First-principles data

## ordered Si0.5Ge0.375Sn0.125 in P3m1, no. 156, P_{Ge} center (site 1 of 3), substitution level 1/12
r2SCAN results
a-axis length: 3.988 Å
unit-cell parameter c: 13.07 Å
mean distance between the dopant and its 4 nearest neighbours: 2.400 Å
relative change in mean atomic volume: -0.710 %